Computed values

* CoGeMnNi (No. 11): r2SCAN shear modulus 63 GPa, Young's modulus E 167 GPa
* Ti2Al2C (P-3m1): r2SCAN+rVV10 shear modulus 100 GPa, Young's modulus E 239 GPa
* FNNb (No. 123): r2SCAN+rVV10 shear modulus 124 GPa, Young's modulus E 318 GPa
* Ca3GeO5 (No. 130): r2SCAN+rVV10 shear modulus 34 GPa, Young's modulus E 79 GPa
* FeNiAl2 (Fm-3m): r2SCAN shear modulus 106 GPa, Young's modulus E 257 GPa
* NbSb2O5Cl (P-1): r2SCAN+D4 shear modulus 34 GPa, Young's modulus E 80 GPa
* Cs2H2SSe (No. 83): r2SCAN+rVV10 shear modulus 11 GPa, Young's modulus E 27 GPa
* Al8F48InK8Na7Rb8 (No. 225): r2SCAN shear modulus 28 GPa, Young's modulus E 72 GPa
* Ta2SiTe4 (P-1): r2SCAN+rVV10 shear modulus 28 GPa, Young's modulus E 70 GPa
* Li2NaO12Si4V (No. 2): r2SCAN shear modulus 33 GPa, Young's modulus E 84 GPa
* Fe2TiO5 (Cmcm): r2SCAN+U shear modulus 73 GPa, Young's modulus E 193 GPa
* Co2EuP2 (No. 139): r2SCAN shear modulus 49 GPa